Simulation summary

At the r2SCAN+rVV10 level, Br substituting for O in 2H-CuAlO2 (P63/mmc) (1 in 16) shows a total spin magnetic moment of the cell of 0.938 Bohr magnetons and a largest single-site spin moment (m_max) of 0.179 Bohr magnetons.